First-principles data

[DFT (r2SCAN)] amorphous InGaZnO4 (a-InGaZnO4), Ga atom (neighbours O at 1.80, 1.87, 1.87 and 1.89 Å; nearest metal Ga at 3.12 Å; 3.16 Å from the defect) at interstitial H (charge 0; as H on metal; nearest metals Zn at 1.9 Å, In at 2.7 Å, Ga at 2.9 Å, Ga at 3.2 Å and In at 3.2 Å) (remark: a learned potential made the glass; the structure isn't a minimum in HSE06; this form is never the stable one in HSE06): net s spin on the atom (in its PAW sphere) = -0.001 electrons, net p spin on the atom (in its PAW sphere) = -0.001 electrons, net d spin on the atom (in its PAW sphere) = 0.001 electrons